{"formula": "tetragonal In(110)/orthorhombic Si2CN4(100) Schottky contact", "xc": "r2SCAN+rVV10 with HSE06 band edges", "remark": "this method failed a lab check: a barrier's change between two metals on one substrate", "n-type SBH [eV]": 3.17, "p-type SBH [eV]": 2.60}
{"formula": "Fd-3m Ag2MoO4(110) on C2/c Y2GeO5(20-1)", "xc": "r2SCAN+rVV10", "work of interfacial separation [J/m2]": 1.09, "shortest interatomic distance across the interface [Å]": 2.10, "interface dipole barrier [eV]": 0.509}
{"formula": "Rh2Si", "sg": "Pnma", "xc": "r²SCAN", "magnetic moment [μ_B/atom]": 0.00}
{"formula": "Pb(001) on top of TaN-terminated ε-TaN-type TaN(0001)", "xc": "r2SCAN+rVV10", "work of separation (WoS) [J/m2]": 1.08, "effective work of adhesion min(W_sep, 2γ_metal) [J/m2]": 0.933, "equilibrium contact angle [°]": 0, "film–substrate separation [Å]": 2.37}